DFT results

Compound & Space group & Functional & Remark & E$_{f}$ [eV per atom] \\
\hline
Cu1 In1 Ti2 & I4/mmm & PBE & doubtful: it includes the strain energy of another functional's geometry & -0.07 \\